Simulation summary

Compound  Case  Theory  Remark  Shortest O–Hf bond [angstrom]  Distance from O to its farthest bonded Hf neighbor [angstrom]
amorphous HfO2 with a surface fluorine density of 6.7 nm⁻²  surface O atom (bonded to 4 Hf; 3.6 Å below the adsorbate-free surface's top heavy atom) beside intact adsorbed HfCl4, coverage 0.84 per nm²  r2SCAN+rVV10  one small patch, and a learned potential made the glass; the surface is metastable, as it has a lower form; a bond of the surface opens  2.02  2.53